Computed values

With HSE06 on r2SCAN geometries, we obtain for an O atom (bonded to 2 In and 2 Zn; 2.60 Å from the defect) at an O vacancy holding one H (charge -1; as H on metal; the missing O was bonded to 3 In and 1 Zn; nearest metals Zn at 1.6 Å, In at 2.0 Å, In at 2.3 Å, In at 2.5 Å and Ga at 3.6 Å) in non-crystalline InGaZnO$_4$ (remark: such values missed their lab check; a learned potential made the glass; metals trap two of the electrons, and in HSE06 such forms are almost never as stable as charge +1) a C_Q (e²qQ/h) of ¹⁷O of -2.33 MHz.